Calculated properties

a dielectric-dependent hybrid+SOC run on junction between CaZrO₃ and SrHfO₃ grown on Sr₀.₅Ca₀.₅Zr₀.₇₅Sn₀.₂₅O₃(001) (remark: this method failed a lab check: barrier for electrons) finished: conduction band step from CaZrO₃ to SrHfO₃ = 0.263 eV
a dielectric-dependent hybrid+SOC run on junction between β-AlGa₀.₇₅In₀.₂₅O₃ and β-Ga₁.₂₅Al₀.₇₅O₃ grown on β-Al₁.₂₅Ga₀.₇₅O₃(001) finished: conduction band step from β-AlGa0.75In0.25O3 to β-Ga1.25Al0.75O3 = 0.230 eV, theoretical Eg(β-AlGa0.75In0.25O3) = 5.860 eV, theoretical Eg(β-Ga1.25Al0.75O3) = 6.058 eV
HSE06+SOC run on junction between Ga₀.₂₅Al₀.₇₅As and In₀.₆₂₅Al₀.₃₇₅As₀.₁₂₅P₀.₈₇₅ grown on GaAs(001) finished: conduction band step from Ga0.25Al0.75As to In0.625Al0.375As0.125P0.875 = -0.019 eV, valence band step from In0.625Al0.375As0.125P0.875 to Ga0.25Al0.75As = 0.134 eV, theoretical Eg(Al₀.₇₅Ga₀.₂₅As) = 1.961 eV, theoretical Eg(In₀.₆₂₅Al₀.₃₇₅As₀.₁₂₅P₀.₈₇₅) = 2.076 eV
a dielectric-dependent hybrid+SOC run on K0.5Na0.5Ta0.5Nb0.5O3/AgTa0.5Nb0.5O3 on K0.5Na0.5Ta0.5Nb0.5O3(001) (remark: this method failed a lab check: barrier for electrons) finished: conduction band step from K₀.₅Na₀.₅Ta₀.₅Nb₀.₅O₃ to AgTa₀.₅Nb₀.₅O₃ = 0.020 eV
HSE06+SOC run on junction between Al₀.₀₆₂₅In₀.₉₃₇₅As and Al₀.₈₇₅In₀.₁₂₅Sb grown on InAs(001) finished: conduction band step from Al0.0625In0.9375As to Al0.875In0.125Sb = 1.279 eV, valence band step from Al0.875In0.125Sb to Al0.0625In0.9375As = -0.358 eV, theoretical Eg(In₀.₉₃₇₅Al₀.₀₆₂₅As) = 0.394 eV, theoretical Eg(In₀.₁₂₅Al₀.₈₇₅Sb) = 1.315 eV
a dielectric-dependent hybrid+SOC run on LaScO3/PbHf0.5Ti0.5O3 on PbHf0.5Ti0.5O3(001) (remark: this method failed a lab check: barrier for electrons) finished: conduction band step from LaScO₃ to PbHf₀.₅Ti₀.₅O₃ = -1.963 eV
a dielectric-dependent hybrid+SOC run on junction between SrZrO₃ and KTaO₃ grown on CaZrO₃(001) (remark: this method failed a lab check: barrier for electrons) finished: conduction band step from SrZrO₃ to KTaO₃ = -1.815 eV
HSE06+SOC run on Al0.0625Ga0.9375Sb/InAs on GaSb(001) finished: conduction band step from Al₀.₀₆₂₅Ga₀.₉₃₇₅Sb to InAs = -0.915 eV, valence band step from InAs to Al₀.₀₆₂₅Ga₀.₉₃₇₅Sb = 0.538 eV, theoretical Eg(Al₀.₀₆₂₅Ga₀.₉₃₇₅Sb) = 0.640 eV, theoretical Eg(InAs) = 0.263 eV
HSE06+SOC run on junction between AlSb₀.₉₃₇₅As₀.₀₆₂₅ and GaSb₀.₈₁₂₅As₀.₁₈₇₅ grown on GaSb(001) finished: conduction band step from AlSb0.9375As0.0625 to GaSb0.8125As0.1875 = -0.679 eV, valence band step from GaSb0.8125As0.1875 to AlSb0.9375As0.0625 = -0.451 eV, theoretical Eg(AlAs₀.₀₆₂₅Sb₀.₉₃₇₅) = 1.502 eV, theoretical Eg(GaAs₀.₁₈₇₅Sb₀.₈₁₂₅) = 0.371 eV
HSE06+SOC run on junction between In₀.₅Al₀.₅As₀.₆₂₅Sb₀.₃₇₅ and InAs grown on InAs(001) finished: conduction band step from In₀.₅Al₀.₅As₀.₆₂₅Sb₀.₃₇₅ to InAs = -0.782 eV, valence band step from InAs to In₀.₅Al₀.₅As₀.₆₂₅Sb₀.₃₇₅ = 0.089 eV, theoretical Eg(In₀.₅Al₀.₅As₀.₆₂₅Sb₀.₃₇₅) = 0.993 eV, theoretical Eg(InAs) = 0.300 eV
HSE06+SOC run on junction between AlSb₀.₅As₀.₅ and Al₀.₂₅Ga₀.₇₅As₀.₂₅Sb₀.₇₅ grown on InP(001) finished: conduction band step from AlSb0.5As0.5 to Al0.25Ga0.75As0.25Sb0.75 = 0.036 eV, valence band step from Al0.25Ga0.75As0.25Sb0.75 to AlSb0.5As0.5 = -0.604 eV, theoretical Eg(AlAs₀.₅Sb₀.₅) = 1.566 eV, theoretical Eg(Al₀.₂₅Ga₀.₇₅As₀.₂₅Sb₀.₇₅) = 0.999 eV
HSE06+SOC run on AlSb/In0.1875Al0.8125P0.125Sb0.875 on InAs(001) finished: conduction band step from AlSb to In₀.₁₈₇₅Al₀.₈₁₂₅P₀.₁₂₅Sb₀.₈₇₅ = -0.030 eV, valence band step from In₀.₁₈₇₅Al₀.₈₁₂₅P₀.₁₂₅Sb₀.₈₇₅ to AlSb = -0.031 eV, theoretical Eg(AlSb) = 1.419 eV, theoretical Eg(In₀.₁₈₇₅Al₀.₈₁₂₅P₀.₁₂₅Sb₀.₈₇₅) = 1.359 eV
HSE06+SOC run on junction between AlSb and Ga₀.₅₆₂₅In₀.₄₃₇₅Sb grown on AlSb(001) finished: conduction band step from AlSb to Ga0.5625In0.4375Sb = -0.674 eV, valence band step from Ga0.5625In0.4375Sb to AlSb = -0.569 eV, theoretical Eg(AlSb) = 1.543 eV, theoretical Eg(In₀.₄₃₇₅Ga₀.₅₆₂₅Sb) = 0.300 eV
a dielectric-dependent hybrid+SOC run on junction between KSbO₃ and NaTaO₃ grown on SrTiO₃(001) (remark: this method failed a lab check: barrier for electrons) finished: conduction band step from KSbO₃ to NaTaO₃ = 3.154 eV
a dielectric-dependent hybrid+SOC run on junction between Pb₀.₅Ba₀.₅SnO₃ and Ag₀.₅K₀.₅TaO₃ grown on SrSnO₃(001) (remark: this method failed a lab check: barrier for electrons) finished: conduction band step from Pb0.5Ba0.5SnO3 to Ag0.5K0.5TaO3 = 0.558 eV
a dielectric-dependent hybrid+SOC run on junction between β-In₀.₅Al₁.₅O₃ and β-AlGa₀.₇₅In₀.₂₅O₃ grown on β-Al₀.₅Ga₁.₅O₃(2̄01) finished: conduction band step from β-In0.5Al1.5O3 to β-AlGa0.75In0.25O3 = -0.348 eV, theoretical Eg(β-In0.5Al1.5O3) = 6.102 eV, theoretical Eg(β-AlGa0.75In0.25O3) = 5.802 eV